Computed values

[DD-PBE0] F-doped amorphous In-Ga-O (one F_O, In:Ga = 3:1), O site with d(O–Ga) = 1.85 Å and d(O–In) = 2.17, 2.31, 2.32 Å in the defect-free cell (remark: a learned potential made the glass; not checked against measurements; one site in one model; includes a lasting rearrangement of the glass): charge-state transition level (+1/-1) under the CBM = -1.25 eV